DFT results

C4 Ti9 (space group P31m, No. 157), compare: mixture by RPBE against the same mixture relaxed again -> ΔE_RPBE vs. competing-phase mixture 48 meV/atom